| Crystal | System | Method | sum of B atomic spin populations [electrons] | sum of N atomic spin populations [electrons] | sum of Ni atomic spin populations [electrons] |
|---|---|---|---|---|---|
| zinc-blende boron nitride | nickel atom occupying a boron lattice site, defect charge 0, electron spin 3/2, local symmetry close to T_d | r2SCAN on HSE06 geometries | 0.05 | 1.25 | 1.71 |